Simulation summary

Q: What does hybrid DFT (HSE06) give for substitutional Ru on the Zr site in m-ZrO2 (charge +1, spin 3/2, about C1 symmetry, nucleus: O with 1 Ru at 1.87 Å and 2 Zr at 2.15 to 2.23 Å, 1.87 Å from the atom with the most spin)?
A: The isotropic hyperfine parameter a for ¹⁷O is -6.17 MHz, the ¹⁷O dipolar hyperfine coupling T (A∥ = a_iso + 2T) is 6.60 MHz, the e²qQ/h for ¹⁷O is -4.67 MHz, the EFG asymmetry parameter η is 0.23, the net spin within the atom's Voronoi cell is 0.206 electrons and the spin-up minus spin-down s occupation in the atom's PAW sphere is 0.003 electrons.